Calculated properties

formula; symmetry; system; method; remark; result
rhombohedral ScFrSe2; R-3m, #166; -; r²SCAN+D3(BJ)-ATM; -; orientationally averaged effective hole mass (harmonic average) 0.430 m₀
trigonal SnIrBaO6; P312, #149; in the BaIrGeO6 lattice; HSE06; without LO-TO splitting; maximum zone-center phonon frequency (no LO-TO splitting) 772 cm^-1